Task: estimate the optPBE-vdW result for the (11-20) surface of Au5CuSn6 in P-31m (3.7 Å film).
Answer: electronic density of states near the Fermi level (within about 0.2 eV) 0.508 states/eV per atom

Q: What does r²SCAN+rVV10 give for orthorhombic TaCo₅ (1 0 0) in No. 65 (7.1 Å film)?
A: The electronic density of states near the Fermi level (within about 0.2 eV) is 0.728 states/eV per atom, the degree of spin polarisation around EF is -20.17 % and the largest local spin magnetic moment μ_spin is 1.971 μB.

Task: estimate the MS-PBEl result for hexagonal CaPtGa in No. 187.
Answer: electronic density of states near the Fermi level (within about 0.2 eV) 0.552 states/eV per atom and mean Fermi velocity ⟨vF⟩ 6.579 10⁵ m/s

Q: What does DFT (PBEsol) give for tetragonal LaRu₂SiAs (1 0 0) in No. 107 (6.3 Å film)?
A: The electronic density of states near the Fermi level (within about 0.2 eV) is 0.832 states/eV per atom.

Q: What does HSE06 hybrid DFT give for tetragonal NbCoSi (0 0 1) in No. 129 (6.2 Å film)?
A: The electronic density of states near the Fermi level (within about 0.2 eV) is 0.362 states/eV per atom.

Task: estimate the DFT-LDA result for tetragonal HfTa₂Ge₂ in No. 127.
Answer: electronic density of states near the Fermi level (within about 0.2 eV) 0.274 states/eV per atom

Q: What does r2SCAN meta-GGA give for the (010) surface of Sc2NiAs in Amm2 (7.3 Å film)?
A: The electronic density of states near the Fermi level (within about 0.2 eV) is 0.593 states/eV per atom.

Task: estimate the r2SCAN meta-GGA result for tetragonal BaNiSi in No. 129.
Answer: electronic density of states near the Fermi level (within about 0.2 eV) 0.647 states/eV per atom

Q: What does HISS+SOC give for a (110)-oriented slab of ScAuZnAl (about 9 Å thick, with Li for the outermost Zn)?
A: The electronic density of states near the Fermi level (within about 0.2 eV) is 0.401 states/eV per atom.

Task: estimate the N12 result for rhombohedral Sc₄IrCu₂Zn in No. 166.
Answer: electronic density of states near the Fermi level (within about 0.2 eV) 0.715 states/eV per atom

Task: estimate the HISS result for orthorhombic PdCu₅Zn₆ (0 1 0) in No. 65 (11.4 Å film).
Answer: electronic density of states near the Fermi level (within about 0.2 eV) 0.302 states/eV per atom

Task: estimate the HSE12 result for hexagonal TiCu₂ (101̄0) in No. 194 (4.2 Å film).
Answer: electronic density of states near the Fermi level (within about 0.2 eV) 0.353 states/eV per atom, degree of spin polarisation around EF -12.34 % and largest local spin magnetic moment μ_spin 1.093 μB

Q: What does DFT-LDA give for rhombohedral V₃Mo₃Sb₂ (101̄0) in No. 155 (8.1 Å film)?
A: The electronic density of states near the Fermi level (within about 0.2 eV) is 0.918 states/eV per atom.

Task: estimate the r2SCAN meta-GGA result for AlB2-type TaB₂ (112̄0) in No. 191 (9.3 Å film).
Answer: electronic density of states near the Fermi level (within about 0.2 eV) 0.287 states/eV per atom

Task: estimate the HSE06 hybrid DFT result for Y6RuGa2 in P-62m.
Answer: electronic density of states near the Fermi level (within about 0.2 eV) 0.809 states/eV per atom

Task: estimate the HSE06 hybrid DFT result for orthorhombic LuAu₃ (1 0 0) in No. 59 (4.9 Å film).
Answer: electronic density of states near the Fermi level (within about 0.2 eV) 0.268 states/eV per atom

Task: estimate the r2SCAN meta-GGA result for tetragonal Y₄Ge₂N in No. 139.
Answer: electronic density of states near the Fermi level (within about 0.2 eV) 0.698 states/eV per atom

Q: What does r2SCAN meta-GGA give for tetragonal MgNiSi (1 0 0) in No. 129 (3.8 Å film)?
A: The electronic density of states near the Fermi level (within about 0.2 eV) is 0.578 states/eV per atom.

Task: estimate the r2SCAN meta-GGA result for the (100) surface of Co2Pt2Ni3 in C2/m (4.0 Å film).
Answer: electronic density of states near the Fermi level (within about 0.2 eV) 0.785 states/eV per atom, degree of spin polarisation around EF -65.11 % and largest local spin magnetic moment μ_spin 2.192 μB

Q: What does r2SCAN meta-GGA give for monoclinic Mo₂Rh₂Pt₅ (1 0 0) in No. 12 (16.5 Å film)?
A: The electronic density of states near the Fermi level (within about 0.2 eV) is 0.882 states/eV per atom.

Task: estimate the optB88-vdW result for the (010) surface of Al2AsSb in R-3m (3.8 Å film) (remark: doubtful).
Answer: electronic density of states near the Fermi level (within about 0.2 eV) 0.178 states/eV per atom

Task: estimate the r2SCAN meta-GGA result for the (110) surface of VRuCoGa in F-43m (6.2 Å film) (remark: doubtful).
Answer: electronic density of states near the Fermi level (within about 0.2 eV) 0.717 states/eV per atom, degree of spin polarisation around EF -13.21 % and largest local spin magnetic moment μ_spin 1.373 μB

Task: estimate the r2SCAN meta-GGA result for rhombohedral Sc₂SeS (112̄0) in No. 160 (9.1 Å film).
Answer: electronic density of states near the Fermi level (within about 0.2 eV) 0.582 states/eV per atom

Q: What does mBEEF give for the (100) surface of YMnFeSi2 in I-4m2 (3.8 Å film)?
A: The electronic density of states near the Fermi level (within about 0.2 eV) is 0.514 states/eV per atom, the degree of spin polarisation around EF is -18.65 % and the largest local spin magnetic moment μ_spin is 3.611 μB.